Calculated properties

the reaction SiBr3I* → SiBr3* + I* on Si-terminated tetragonal MoSi2(112) was studied in r2SCAN+rVV10//rev-vdW-DF2 (remark: the same calculation in rev-vdW-DF2 missed its lab check; an adsorbate has partly split), where its activation barrier from the adsorbed reactant equals 0.53 eV. scission of surface-bound BH$_2$N(CH$_3$)$_2$ into surface-bound N(CH$_3$)$_2$ and BH$_2$ on W(110) was studied in optB88-vdW//rev-vdW-DF2 (remark: the same calculation in rev-vdW-DF2 missed its lab check; the barrier may be too low, as DFT didn't follow the whole path), where its activation barrier from the adsorbed reactant equals 1.14 eV and its energy of the transition state relative to the gas-phase reactant equals -1.44 eV.